DFT results

compound  symmetry  functional  result
Zr12Co6In  Im-3  DFT (r2SCAN)  plasma frequency 2.00 eV; rms Fermi velocity 1.58 ×10⁵ m/s; resistivity times mean free path 22.3 ×10⁻¹⁶ Ω m²
Mg2CrO2(BO3)  Pbam  r²SCAN+U  electrons per atom (filled shells, Cr 3d) 4.1; band centre from the valence band top (filled shells, Cr 3d) -1.94 eV; electrons per atom (filled shells, B 2p) 1.0; band centre from the valence band top (filled shells, B 2p) -5.62 eV; electrons per atom (filled shells, O 2p) 5.2; band centre from the valence band top (filled shells, O 2p) -3.49 eV
RuPtGa2  P4/mmm  DFT (r2SCAN)  mean Bader charge (Ru) -0.46 e; mean Bader charge (Pt) -0.99 e; mean Bader charge (Ga) 0.73 e
K3Si(NO3)F6  P63/mmc  DFT (r2SCAN)  nearest neighbours (N–O) 1.25 Å; nearest neighbours (Si–F) 1.69 Å; nearest neighbours (K–F) 2.82 Å; nearest neighbours (K–O) 2.82 Å
SrTeF6  C2/m  DFT (r2SCAN)  hole mass (at 13° from [101]) 1.3 m_e; hole mass (along [10−1]) 2.6 m_e; hole mass (along b) 3.4 m_e
CsKCuCl4  P21/m  r²SCAN+U+rVV10  electrons per atom (filled shells, Cl 3p) 5.7; band centre from the valence band top (filled shells, Cl 3p) -1.52 eV
RbKAgAs  P21/m  r²SCAN+rVV10  mean Bader charge (Rb) 0.72 e; mean Bader charge (K) 0.75 e; mean Bader charge (Ag) -0.25 e; mean Bader charge (As) -1.22 e
Rb3P6N11  P4132  r²SCAN shifted to the HSE06 gap  refractive index at long wavelengths 1.83; electronic permittivity 3.36; refractive index at 589 nm 1.86; Abbe number 48; onset of direct absorption at 1 per μm 5.89 eV; calculated onset above band gap 0.57 eV
Mn2SnS4  Cmmm  DFT (r2SCAN)  mean Bader basin volume (Mn) 11.6 Å³; mean Bader basin volume (Sn) 14.0 Å³; mean Bader basin volume (S) 25.9 Å³
Fe6GeSi  P4/mmm  DFT (r2SCAN)  interband ε2 (3 eV) 11; interband ε2 (5 eV) 8.2
C15H15F2N3O4S  P-1  r²SCAN+rVV10  energy of formation -0.28 eV per atom
Y5Mg8Cu5  Pmma  DFT (r2SCAN)  bulk modulus 58 GPa
Y2Cu2Sn  Cmmm  DFT (r2SCAN)  width of hyperbolic range 0.00 eV; mean interband ε2 from 800 to 2500 nm 32
Mg4In2Ga5  P2/m  DFT (r2SCAN)  elastic constant (C44) 31.9 GPa; elastic constant (C55) 16.2 GPa; elastic constant (C66) 30.1 GPa; elastic constant (C15) -2.5 GPa; elastic constant (C25) -0.5 GPa; elastic constant (C35) 1.8 GPa
ThTe3 (thorium tritelluride)  P21/m  hybrid DFT (HSE06)  calculated least direct gap 1.11 eV; calculated band gap with spin-orbit coupling 0.78 eV; calculated least direct gap with spin-orbit coupling 0.91 eV
Au4GeP10  R3m  DFT (r2SCAN)  electrons per atom (filled shells, P 3p) 3.5; band centre from the Fermi level (filled shells, P 3p) -5.08 eV
La2Ni2Pd  P4/mbm  DFT (r2SCAN)  permittivity at 633 nm (ε1) -1.4; permittivity at 633 nm (ε2) 21
corundum-type chromic oxide  -  DFT (r2SCAN)  mean spins with what they induce (Cr) 2.85 μB
Sc2O2IBr  C2/m  r²SCAN+rVV10  field gradient Vzz (I) -6.59 ×10²¹ V/m²; field gradient's asymmetry (I) 0.65; quadrupole coupling size (I) 110 MHz; highest NQR line (I) 30.7 MHz; field gradient Vzz (Br) -9.94 ×10²¹ V/m²; field gradient's asymmetry (Br) 0.40
Ga4GeS7  Pc  r²SCAN + spin-orbit coupling  valence spin splitting 3 meV; conduction spin splitting 0.00 meV
SrCaAg2P2  P-3m1  DFT (r2SCAN)  electron density of states mass 3.0 m_e; effective density of conduction states at 300 K 1.3e+20 per cm³; distance to the next conduction band 0.10 eV; hole mass 0.19 m_e; hole density of states mass 0.37 m_e; effective density of valence states at 300 K 5.8e+18 per cm³
ReO3F (rhenium trioxide fluoride)  P2/c  r²SCAN+rVV10 shifted to the HSE06 gap  refractive index at 589 nm (along b) 2.12; refractive index at 589 nm (along c) 2.12; refractive index at 589 nm (along a) 2.18
Li2PbGeCl6  R3  r²SCAN shifted to the HSE06 gap + spin-orbit coupling  refractive index at long wavelengths 1.97; electronic permittivity 3.89; refractive index at 589 nm 2.04; birefringence at long wavelengths 0.015; birefringence at 589 nm 0.019; Abbe number 21
Hf5GaSb3  P63/mcm  DFT (r2SCAN)  calculated band gap 0.00 eV